Computed values

Calculations on a Si dangling bond (backed by three O) with added H near the interface of SiO2 on Si(110) (4.3 Å into the amorphous SiO2 from interface 2) with hybrid DFT (HSE06) (remark: one site in one model; shallow levels aren't counted; a lower structure may be missing) yield a defect charge stable across the Si bandgap of 0.00 e. With DFT (r2SCAN), we obtain for a Si dangling bond (backed by two Si and one O) with added F near the interface of La-doped HfO2/SiO2 on Si(001) (distance from interface 4 0.4 Å, within Si, underside (001) face adjoining SiO2) (remark: one site in one model; shallow levels aren't counted; a lower structure may be missing) a defect charge stable across the Si bandgap of 0.00 e. Calculations on oxygen vacancy near the Si4O5N2/Si(001) interface (site in the amorphous Si4O5N2 film, 3.4 Å off interface 2, CN = 2 (Si)) with HISS (remark: one site in one model; shallow levels aren't counted) yield a defect charge stable across the Si bandgap of 0.00 e. Calculations on interstitial H in the HfO2/Si(001) interface region (6.9 Å into the amorphous HfO2 from interface 2, the lower (001) face of Si against HfO2, bonded to 1 O at charge +1, bonded to 2 Hf at charge -1) with HISS (remark: one site in one model; shallow levels aren't counted) yield a defect charge stable across the Si bandgap of 1 e. With DFT (r2SCAN), we obtain for a silicon monovacancy near the interface of Si3N4 with the (001) face of silicon (2.5 Å into the Si from interface 2, Si coordination 4) (remark: one site in one model; shallow levels aren't counted; includes a wider rearrangement of the stack) a defect charge stable across the Si bandgap of 0.00 e.